DFT results

crystal; system; functional; remark; enthalpy relative to the separated reactants at 298 K [kJ/mol]
reactant complex (RC) for the ligand-exchange reaction Pt(CH2CHCH2)2 + Si2H6 → PtH(CH2CHCH2) + CH2CHCH2SiH2SiH3 in the gas phase; multiplicity: singlet; ωB97M-V//ωB97X-D3(BJ); not checked against measurements; -46.1
intermediate formed when NbHF4 undergoes gas-phase ligand exchange with BH3 to yield NbH2F3 and BH2F; singlet, with both the reactant and the product bonds; r²SCAN-D4//ωB97X-D3(BJ); not checked against measurements; -76.2
the product complex of the gas-phase ligand exchange In(CH3)Cl2 + Al(CH3)3 → In(CH3)2Cl + Al(CH3)2Cl; singlet; PW6B95-D3(BJ)//ωB97X-D3(BJ); not checked against measurements; -175.5
intermediate complex in the gas-phase oxidative addition reaction of Mo(CO)5 with HBr yielding MoHBr(CO)5; singlet, with both the reactant and the product bonds; PBE0-D3(BJ)//ωB97X-D3(BJ) (ωB97X-V for some structures); not checked against measurements; -49.8
intermediate formed when Ir(CH3)3F3 undergoes gas-phase ligand exchange with Al(CH3)3 to yield Ir(CH3)4F2 and Al(CH3)2F; doublet, whose only reacting bonds are the old Al-C and the new Al-F, off the path; PBE0-D3(BJ)//ωB97X-D3(BJ); "not checked against measurements; strong spin-orbit coupling is left out"; -187.1
product complex of the gas-phase protolysis Ni(EtCp)2 + HI → Ni(EtCp)I + EtCpH; "triplet; EtCpH: 1-ethylcyclopentadiene"; r²SCAN-D4//ωB97X-D3(BJ); not checked against measurements; -53.4
the reactant complex of the gas-phase protolysis InFI2 + HI → InI3 + HF; singlet; PBE0-D3(BJ)//ωB97X-D3(BJ); not checked against measurements; -34.2
the reactant complex of the gas-phase abstraction Hf(CH3O)4 + Br → Hf(CH3O)3(HCHO) + HBr; doublet; r²SCAN-D4//ωB97X-D3(BJ); not checked against measurements; -58.2
the reactant complex of the gas-phase protolysis Pt(CH3)Cp(OH)2 + H2O → PtCp(OH)3 + CH4; singlet; r²SCAN-D4//ωB97X-D3(BJ); not checked against measurements; -46.0
initial complex formed between BBr3 and H2O2 in the gas phase before protolytic cleavage to BBr2OOH and HBr; multiplicity: singlet; r²SCAN-D4//ωB97X-D3(BJ); not checked against measurements; -37.4
reactant complex (RC) for the ligand-exchange reaction TaH2(CH3)Cl2 + AlH3 → TaH3Cl2 + AlH2(CH3) in the gas phase; multiplicity: singlet; PBE0-D3(BJ)//ωB97X-D3(BJ); not checked against measurements; -154.5
reactant complex of the gas-phase ligand exchange IrF6 + Al(N(CH3)2)3 → Ir(N(CH3)2)F5 + Al(N(CH3)2)2F; quartet state; r²SCAN-D4//ωB97X-D3(BJ); "not checked against measurements; spin-contaminated; strong spin-orbit coupling is left out"; -325.9
initial complex formed between Al(C2H5)3 and CH3CH2OH in the gas phase before protolytic cleavage to Al(CH3CH2O)(C2H5)2 and C2H6; multiplicity: singlet; r²SCAN-D4//ωB97X-D3(BJ); not checked against measurements; -88.0
the reactant complex of the gas-phase protolysis Ti(OH)F3 + H2O → Ti(OH)2F2 + HF; singlet; PW6B95-D3(BJ)//ωB97X-D3(BJ); not checked against measurements; -40.3
reactant complex for abstraction by H from Al(N(CH3)2)3 in the gas phase, yielding Al(CH3NCH2)(N(CH3)2)2 and H2; calculated as a doublet; ωB97M-V//ωB97X-D3(BJ); not checked against measurements; -90.2
gas-phase WH(O)2Cl + AlH3 ligand-exchange product complex before dissociation into WH2(O)2 and AlH2Cl; multiplicity: singlet; r²SCAN-D4//ωB97X-D3(BJ); not checked against measurements; -158.0
the product complex of the gas-phase ligand exchange MoO2Br2 + Ga(CH3)3 → MoO2(CH3)Br + Ga(CH3)2Br; singlet; r²SCAN-D4//ωB97X-D3(BJ); not checked against measurements; -93.1
the product complex of the gas-phase protolysis Al(N(CH3)2)3 + HBr → Al(N(CH3)2)2Br + HN(CH3)2; singlet; ωB97M-V//ωB97X-D3(BJ); not checked against measurements; -208.7
reactant complex (RC) for the ligand-exchange reaction IrHF5 + SiH4 → IrH2F4 + SiH3F in the gas phase; quartet state; PW6B95-D3(BJ)//ωB97X-D3(BJ); "not checked against measurements; strong spin-orbit coupling is left out"; -3.4
gas-phase reactant complex of WOCl4 + CH3C(O)OH -> WO(CH3C(O)O)Cl3 + HCl (protolysis); multiplicity: singlet; r²SCAN-D4//ωB97X-D3(BJ); not checked against measurements; -78.0
reactant complex of the gas-phase reaction MoH2Cp2 + Si(OCH3)(OSiH3)3 → MoH2(CH3O)Cp + Si(OSiH3)3(cyclo[CHCHCHCHCH]); "singlet; second reactant: a molecular model of a methoxy group; surface modeled: silica"; PW6B95-D3(BJ)//ωB97X-D3(BJ); not checked against measurements; -39.1
product complex of the gas-phase protolysis Ru(acac)2(CO)2 + HCl → Ru(acac)Cl(CO)2 + Hacac; "singlet; Hacac: acetylacetone (enol), acac: acetylacetonate"; PW6B95-D3(BJ)//ωB97X-D3(BJ); not checked against measurements; -42.0
the product complex of the gas-phase ligand exchange Mo(CH3)2F4 + Al(CH3)3 → Mo(CH3)3F3 + Al(CH3)2F; singlet; PW6B95-D3(BJ)//ωB97X-D3(BJ); not checked against measurements; -208.6
the product complex of the gas-phase ligand exchange Ta(CH3O)5 + SiH2Cl2 → Ta(CH3O)4Cl + SiH2ClOCH3; singlet; r²SCAN-D4//ωB97X-D3(BJ); not checked against measurements; -114.9
intermediate of the gas-phase ligand exchange Si(CH3)3(N(CH3)2) + SiCl(CH3)3 → SiCl(CH3)2(N(CH3)2) + Si(CH3)4; singlet, whose only reacting bonds are the old Si-C and the new Si-C; PBE0-D3(BJ)//ωB97X-D3(BJ); not checked against measurements; 169.0
the reactant complex of the gas-phase ligand exchange Ir(Me-amd)(CO)2 + SiH2Cl2 → IrCl(CO)2 + SiH2ClN(C(CH3)(NCH3))(CH3); "singlet; Me-amd: N,N'-dimethylacetamidinate"; r²SCAN-D4//ωB97X-D3(BJ); not checked against measurements; -21.6
intermediate of the gas-phase ligand exchange Rh(acac)(cod) + Al(CH3)2Cl → Rh(cod)Cl + Al(acac)(CH3)2; "singlet, with both the old and the new bonds; acac: acetylacetonate, cod: 1,5-cyclooctadiene"; ωB97M-V//ωB97X-D3(BJ); not checked against measurements; -105.5
precursor complex for gas-phase protolysis, CrO2Cl2 + HN(CH3)2 → CrO2(N(CH3)2)Cl + HCl; multiplicity: singlet; PW6B95-D3(BJ)//ωB97X-D3(BJ); not checked against measurements; -55.9
gas-phase RuHF4 + SiH4 ligand-exchange product complex before dissociation into RuH2F3 and SiH3F; quartet state; PBE0-D3(BJ)//ωB97X-D3(BJ) (ωB97X-V for some structures); not checked against measurements; -22.1
intermediate formed when CrO2Cl2 undergoes gas-phase ligand exchange with AlH(CH3)2 to yield CrH(O)2Cl and Al(CH3)2Cl; singlet, with both the reactant and the product bonds; PBE0-D3(BJ)//ωB97X-D3(BJ); not checked against measurements; -105.8
product complex for the gas-phase protonolysis reaction HfH2(CH3O)2 + H2 → HfH3(CH3O) + CH3OH; multiplicity: singlet; ωB97M-V//ωB97X-D3(BJ); not checked against measurements; 108.5
product complex for the gas-phase protonolysis reaction AlH2F + H2 → AlH3 + HF; multiplicity: singlet; PW6B95-D3(BJ)//ωB97X-D3(BJ); not checked against measurements; 141.0